{"formula": "aqueous [VO(C2HO4)(C2H2O4)(OH)(H2O)2]⁺", "case": "distorted octahedral, singlet, ligand bound by 2 carboxyl O, protonated at carboxyl O ×3; ligand, in any protonation state: oxalate", "xc": "ωB97M-V/SMD//B3LYP-D4 with no outer waters", "lowest Wiberg bond index (WBI) among the V–carboxyl O bonds": 0.11, "WBI_max for V–O(carboxyl)": 0.63, "V–oxo Wiberg bond index": 2.24, "Wiberg bond order of the V–hydroxide bond": 1.13, "lowest V–O(H2O) WBI": 0.33, "V–H₂O Wiberg bond order (highest value)": 0.34}